Calculated properties

| formula | symmetry | case | method | remark | ionization potential [eV] |
|---|---|---|---|---|---|
| potassium orthovanadate(100) | #121 | film thickness 5.6 Å | r2SCAN+rVV10 | - | 3.95 |
| InSb5Se4Te5 | #8 | atomically thin sheet, 2 ML | DFT (LDA) | doubtful | 4.83 |